{"compound": "Si (Fd-3m) with Zn on 1.56% of the Si sites (7.7×10²⁰ cm⁻³)", "system": "periodic array of neutral dopants, at the undoped r2SCAN lattice, no spin-orbit coupling", "method": "TASK on r2SCAN geometries", "remark": "not checked against measurements; the band is ill-defined at some k-points", "unfolded spectral weight at the Fermi wave vector kF [%]": 53, "Zn character of the band at the Fermi surface [%]": 13, "projection of the pristine host band onto the atom the dopant replaces, at the Fermi surface [%]": 1.6}
{"compound": "rutile GeO2 (P42/mnm) with H on 2.08% of the O sites (1.5×10²¹ cm⁻³)", "system": "periodic array of neutral dopants, at the undoped r2SCAN lattice, no spin-orbit coupling", "method": "HSE06 on r2SCAN geometries", "remark": "not checked against measurements", "unfolded spectral weight at the Fermi wave vector kF [%]": 57, "H character of the band at the Fermi surface [%]": 0.7, "projection of the pristine host band onto the atom the dopant replaces, at the Fermi surface [%]": 0.9}